* Pt3TeSSe4 (space group P3m1), neutral S vacancy, 36-atom cell: r2SCAN mean density of states in a window of roughly ±0.4 eV centred on EF 0.244 states/eV per atom
* trigonal Ti3Mn8Ga (space group P3m1), Sc incorporated on the Ti sublattice (next to 1 Ga, 12 Mn and 3 Ti), 1 of 9 replaced: vdW-DF2 mean density of states in a window of roughly ±0.4 eV centred on EF 1.294 states/eV per atom
* Y6CSe5 (space group C2/m), neutral C interstitial, 36-atom cell: HSE06 mean density of states in a window of roughly ±0.4 eV centred on EF 0.321 states/eV per atom
* monoclinic Nb6C5, Bi incorporated on the Nb sublattice (site 2 of 2), 1 of 18 replaced: HSE06 mean density of states in a window of roughly ±0.4 eV centred on EF 0.261 states/eV per atom